formula, symmetry, theory, remark, atomic volume [Å³/atom]
LaMnGa, P4/nmm, r2SCAN, not the ground state; doubtful, 23.7
PtAg3, Pm-3m, PET-OMAD-S (machine-learned potential), -, 16.1